Calculated properties

Calculations on an In atom (bonded to 4 O; to 5 O without the defect; 2.23 Å from the defect) at an O vacancy (charge +2; the missing O was bonded to 1 In and 3 Zn; nearest metals In at 2.2 Å, Zn at 2.3 Å, Zn at 2.4 Å, Zn at 2.5 Å and Ga at 3.6 Å) in low-density amorphous InGaZnO4 (5.24 g/cm³) with r²SCAN (remark: not checked against measurements; a learned potential made the glass; includes a lasting rearrangement of the glass; without the cell's charged background, about 0.2 eV higher per unit of positive charge; with the core hole its sign may differ) yield an In 1s binding energy shift in the initial-state approximation, relative to the In mean in the pristine film of -0.02 eV and a ΔE_B(In 1s, initial state) with respect to the same site in the defect-free cell of 0.17 eV.